Calculations on T′-CuNd2O4 (I4/mmm, tetragonal) (at a temperature of 300 K) with DFT-r2SCAN yield a Λ_median of heat-carrying phonons of 13 nm, a median speed of heat-carrying phonons of 3.1 km/s and a median relaxation time of heat-carrying phonons of 5.4 ps.
With DFT-r2SCAN, we obtain for ReBa2LiN4 (P21/m, monoclinic) (at a temperature of 600 K) a Λ_median of heat-carrying phonons of 11 nm, a median speed of heat-carrying phonons of 2.1 km/s and a median relaxation time of heat-carrying phonons of 4.5 ps.